DFT results

Ag3AlBa2Zn4 [P-4m2] | DFT (r2SCAN) | first-neighbor distance r(Ag–Zn): 2.66 Å | first-neighbor distance r(Zn–Al): 2.66 Å | first-neighbor distance r(Ba–Ag): 3.51 Å
Ti6C4Sb [Cmcm] | DFT (r2SCAN) | first-neighbor distance r(Ti–C): 2.05 Å | first-neighbor distance r(Ti–Sb): 2.70 Å